{"formula": "cubic TiAg", "sg": "Pm-3m, cubic", "xc": "PBEsol+SOC", "magnetic moment per atom [μ_B/atom]": 0.48}
{"formula": "rhombohedral MnFe3Si4", "sg": "R3, rhombohedral", "case": "-1.6% biaxial strain in the (0001) plane", "xc": "GGA-PBEsol", "remark": "doubtful: the smearing may have much effect on the result", "magnetic moment per atom [μ_B/atom]": 0.10}
{"formula": "orthorhombic Fe2CoNi2Ir7", "sg": "Cmm2, orthorhombic", "xc": "r²SCAN", "magnetic moment per atom [μ_B/atom]": 0.73}
{"formula": "FeIr9Cu2", "sg": "P4/mmm", "xc": "r²SCAN", "magnetic moment per atom [μ_B/atom]": 0.40}
{"formula": "monoclinic ordered CrTa0.5Nb0.5C2", "sg": "P2/m, monoclinic", "xc": "GGA-PBEsol", "magnetic moment per atom [μ_B/atom]": 0.38}
{"formula": "monoclinic BaNaNiF6", "sg": "C2, monoclinic", "case": "on the lattice of BaCuNiF6", "xc": "HSE", "magnetic moment per atom [μ_B/atom]": 0.11}
{"formula": "triclinic MnTiF6", "sg": "P-1, triclinic", "case": "-3% biaxial strain in the (010) plane, other dimensions held", "xc": "HSE12s", "magnetic moment per atom [μ_B/atom]": 0.00}
{"formula": "tetragonal LaMn2In2B", "sg": "P4/mmm, tetragonal", "case": "on the lattice of LaRu2In2B", "xc": "GGA-PBEsol", "magnetic moment per atom [μ_B/atom]": 0.71}
{"formula": "tetragonal CrPt2In", "sg": "P4/mmm, tetragonal", "case": "+2.4% biaxial strain in the (001) plane, other dimensions held", "xc": "MN15-L", "magnetic moment per atom [μ_B/atom]": 0.00}
{"formula": "orthorhombic Hf2FeSi", "sg": "Pmmn, orthorhombic", "xc": "r²SCAN", "magnetic moment per atom [μ_B/atom]": 0.32}
{"formula": "trigonal Cs2MnF6", "sg": "P-3m1, trigonal", "case": "-2% biaxial strain in the (0001) plane", "xc": "GGA-PBEsol", "magnetic moment per atom [μ_B/atom]": 0.33}
{"formula": "tetragonal CoPt12Ni3", "sg": "P4/mmm, tetragonal", "case": "on the lattice of CoPt12Pd3", "xc": "r²SCAN", "magnetic moment per atom [μ_B/atom]": 0.47}
{"formula": "tetragonal Fe7Pd", "sg": "I4/mmm, tetragonal", "xc": "r²SCAN", "magnetic moment per atom [μ_B/atom]": 2.48}
{"formula": "cubic Pt7Co", "sg": "Fm-3m, cubic", "xc": "HSE", "remark": "doubtful", "magnetic moment per atom [μ_B/atom]": 0.62}
{"formula": "Ni3Au", "sg": "P63/mmc", "case": "on the lattice of Ni3In", "xc": "mBEEF", "magnetic moment per atom [μ_B/atom]": 0.53, "experiment": "unstrained Ni0.75Au0.25 (alloy, Fm-3m): saturation moment per atom = 0.32 μB (quenched solid solution, from saturation magnetisation extrapolated to 0 K)"}
{"formula": "tetragonal YMn2P2", "sg": "I4/mmm, tetragonal", "xc": "r²SCAN", "remark": "doubtful: it relaxed to a cell whose proportions differ from the given one's by over 8%", "magnetic moment per atom [μ_B/atom]": 0.97}